Calculated properties

| crystal | symmetry | functional | result |
|---|---|---|---|
| CuSc2Zn | Fm-3m, no. 225 | DFT-r2SCAN | scandium 3d density of states at the Fermi energy per eV per scandium atom 0.91; copper 3d density of states at the Fermi energy per eV per copper atom 0.14; zinc 3d density of states at the Fermi energy per eV per zinc atom 0.013 |
| CaLi2Se4U | P2/m, no. 10 | DFT-r2SCAN | occupation n_6d per U atom 2.4; occupation n_5f per U atom 2.9; occupied U 5f band center relative to the valence band maximum -0.91 eV; occupation n_4p per Se atom 4.9; occupied Se 4p band center relative to the valence band maximum -2.56 eV |
| Hf3TaNi12 | P4/mmm | DFT-r2SCAN | average net Bader charge per Hf atom 1.63 e; average net Bader charge per Ta atom 1.35 e; average net Bader charge per Ni atom -0.52 e |
| Ca7N2Tl3 | Cmmm, no. 65 | DFT-r2SCAN | absorption cross section per particle volume (C_abs/V) for a small sphere immersed in water, 400 to 700 nm 20 μm²/μm³; absorption cross section per particle volume (C_abs/V) for a small sphere immersed in water, 700 to 1350 nm 11 μm²/μm³ |
| La3Rb3S8U | R-3m, no. 166 | r²SCAN+rVV10 shifted to the HSE06 gap | index of refraction at 589 nm for light polarized perpendicular to the c-axis 2.14; refractive index for 589 nm light polarised parallel to the c-axis 1.95 |
| CaInMgPt | Cmc2_1, no. 36 | DFT-r2SCAN | N(E_F) 0.38 per eV per atom |
| Ni2PPd | Cmcm, no. 63 | DFT-r2SCAN | EFG tensor eigenvalue V_zz for Ni -3.00 ×10²¹ V/m²; electric field gradient asymmetry η at the nickel nucleus 0.10; magnitude of the Ni quadrupole coupling constant 11.7 MHz; highest-frequency Ni NQR line 5.88 MHz; EFG tensor eigenvalue V_zz for P -2.19 ×10²¹ V/m²; electric field gradient asymmetry η at the phosphorus nucleus 0.91 |
| Ge2NiSr | R-3m, no. 166 | DFT-r2SCAN | width of the hyperbolic region 0.00 eV; avg. Im ε_inter for λ from 800 to 2500 nm 15 |